Simulation summary

Q: What does r2SCAN give for CuRhO2 [P63/mmc]?
A: The average sound velocity vm is 2.90 km s⁻¹, the longitudinal sound velocity along the fastest direction is 7.80 km s⁻¹, the minimum acoustic velocity v_min over all propagation directions is 1.94 km s⁻¹, the characteristic acoustic impedance of the polycrystalline material is 41.8 MRayl and the Cahill minimum thermal conductivity κ_min at 300 K is 1.03 W/(m K).

Q: What does r2SCAN give for Co2UO6 [P-31m]?
A: The average sound velocity vm is 3.77 km s⁻¹, the longitudinal sound velocity along the fastest direction is 7.10 km s⁻¹, the minimum acoustic velocity v_min over all propagation directions is 3.02 km s⁻¹, the characteristic acoustic impedance of the polycrystalline material is 54.4 MRayl and the Cahill minimum thermal conductivity κ_min at 300 K is 1.28 W/(m K).

Q: What does r2SCAN+rVV10 give for SnClF [Pnma]?
A: The average sound velocity vm is 1.76 km s⁻¹, the longitudinal sound velocity along the fastest direction is 3.94 km s⁻¹, the minimum acoustic velocity v_min over all propagation directions is 1.05 km s⁻¹, the characteristic acoustic impedance of the polycrystalline material is 12.6 MRayl and the Cahill minimum thermal conductivity κ_min at 300 K is 0.43 W/(m K).

Q: What does r2SCAN give for KScOF₂ [P4/mmm]?
A: The average sound velocity vm is 4.72 km s⁻¹, the longitudinal sound velocity along the fastest direction is 9.79 km s⁻¹, the minimum acoustic velocity v_min over all propagation directions is 3.37 km s⁻¹, the characteristic acoustic impedance of the polycrystalline material is 24.3 MRayl and the Cahill minimum thermal conductivity κ_min at 300 K is 1.23 W/(m K).

Q: What does r2SCAN give for CaZnNF [R-3m]?
A: The average sound velocity vm is 4.00 km s⁻¹, the longitudinal sound velocity along the fastest direction is 6.99 km s⁻¹, the minimum acoustic velocity v_min over all propagation directions is 3.15 km s⁻¹, the characteristic acoustic impedance of the polycrystalline material is 28.9 MRayl and the Cahill minimum thermal conductivity κ_min at 300 K is 1.17 W/(m K).

Task: estimate the r2SCAN+rVV10 result for NaAuSe [Pnma].
Answer: average sound velocity vm 1.18 km s⁻¹, longitudinal sound velocity along the fastest direction 2.60 km s⁻¹, minimum acoustic velocity v_min over all propagation directions 0.71 km s⁻¹, characteristic acoustic impedance of the polycrystalline material 15.1 MRayl and Cahill minimum thermal conductivity κ_min at 300 K 0.29 W/(m K)

Q: What does r2SCAN give for Al2UO6 [P-31m]?
A: The average sound velocity vm is 4.39 km s⁻¹, the longitudinal sound velocity along the fastest direction is 7.90 km s⁻¹, the minimum acoustic velocity v_min over all propagation directions is 3.48 km s⁻¹, the characteristic acoustic impedance of the polycrystalline material is 50.4 MRayl and the Cahill minimum thermal conductivity κ_min at 300 K is 1.38 W/(m K).

Q: What does r2SCAN+rVV10 give for Cs2NiSb2 [Cmcm]?
A: The average sound velocity vm is 1.50 km s⁻¹, the longitudinal sound velocity along the fastest direction is 2.83 km s⁻¹, the minimum acoustic velocity v_min over all propagation directions is 1.10 km s⁻¹, the characteristic acoustic impedance of the polycrystalline material is 12.8 MRayl and the Cahill minimum thermal conductivity κ_min at 300 K is 0.26 W/(m K).

Q: What does r2SCAN give for LaHoO₂Te [I4mm]?
A: The average sound velocity vm is 2.22 km s⁻¹, the longitudinal sound velocity along the fastest direction is 4.86 km s⁻¹, the minimum acoustic velocity v_min over all propagation directions is 1.35 km s⁻¹, the characteristic acoustic impedance of the polycrystalline material is 30.5 MRayl and the Cahill minimum thermal conductivity κ_min at 300 K is 0.58 W/(m K).

Q: What does PBEsol give for YBiCu₂S₄ [P3m1]?
A: The average sound velocity vm is 2.64 km s⁻¹, the longitudinal sound velocity along the fastest direction is 5.00 km s⁻¹, the minimum acoustic velocity v_min over all propagation directions is 1.86 km s⁻¹, the characteristic acoustic impedance of the polycrystalline material is 26.6 MRayl and the Cahill minimum thermal conductivity κ_min at 300 K is 0.66 W/(m K).

Task: estimate the r2SCAN+rVV10 result for Mg₃ZrHg₅ [I4mm] (remark: metallic, and in good metals electrons carry most of the heat).
Answer: average sound velocity vm 1.64 km s⁻¹, longitudinal sound velocity along the fastest direction 3.28 km s⁻¹, minimum acoustic velocity v_min over all propagation directions 1.07 km s⁻¹, characteristic acoustic impedance of the polycrystalline material 32.6 MRayl and Cahill minimum thermal conductivity κ_min at 300 K 0.43 W/(m K)

Q: What does r2SCAN give for YNb₃O₆ [P-62m]?
A: The average sound velocity vm is 4.50 km s⁻¹, the longitudinal sound velocity along the fastest direction is 8.04 km s⁻¹, the minimum acoustic velocity v_min over all propagation directions is 3.28 km s⁻¹, the characteristic acoustic impedance of the polycrystalline material is 43.1 MRayl and the Cahill minimum thermal conductivity κ_min at 300 K is 1.26 W/(m K).

Q: What does r2SCAN give for CsNbMoN4 [P63]?
A: The average sound velocity vm is 2.79 km s⁻¹, the longitudinal sound velocity along the fastest direction is 5.00 km s⁻¹, the minimum acoustic velocity v_min over all propagation directions is 2.46 km s⁻¹, the characteristic acoustic impedance of the polycrystalline material is 17.6 MRayl and the Cahill minimum thermal conductivity κ_min at 300 K is 0.63 W/(m K).

Q: What does r2SCAN give for FePS [P2₁/c]?
A: The average sound velocity vm is 5.82 km s⁻¹, the longitudinal sound velocity along the fastest direction is 9.17 km s⁻¹, the minimum acoustic velocity v_min over all propagation directions is 4.68 km s⁻¹, the characteristic acoustic impedance of the polycrystalline material is 41.8 MRayl and the Cahill minimum thermal conductivity κ_min at 300 K is 1.41 W/(m K).

Q: What does r2SCAN give for ZrO2 [Pca21]?
A: The average sound velocity vm is 4.69 km s⁻¹, the longitudinal sound velocity along the fastest direction is 8.04 km s⁻¹, the minimum acoustic velocity v_min over all propagation directions is 3.74 km s⁻¹, the characteristic acoustic impedance of the polycrystalline material is 45.6 MRayl and the Cahill minimum thermal conductivity κ_min at 300 K is 1.36 W/(m K).

Task: estimate the r2SCAN+U result for MnF₄ [I-42d].
Answer: average sound velocity vm 1.33 km s⁻¹, longitudinal sound velocity along the fastest direction 2.59 km s⁻¹, minimum acoustic velocity v_min over all propagation directions 1.14 km s⁻¹, characteristic acoustic impedance of the polycrystalline material 3.5 MRayl and Cahill minimum thermal conductivity κ_min at 300 K 0.30 W/(m K)